DFT results

compound  space group  functional  remark  transition-state energy for splitting O2 in r2SCAN [eV]
CoPt2Zn(111) surface  P4/mmm  r²SCAN  on (111), next to Co, Pt and Zn, at a higher saddle than the lowest, with the bond at 1.63 Å  -0.73
AgS2(100) surface  Pa-3  r²SCAN  on (100), next to S, at a higher saddle than the lowest, with the bond at 1.49 Å  1.17